DFT results

At the r²SCAN level, a scandium substitutional on gallium in zincblende GaAs shows a nearest-neighbour Sc–As distance, charge state 0 of 2.57 angstrom and a magnitude of the Sc displacement from its lattice site for defect charge 0 of 0.14 angstrom.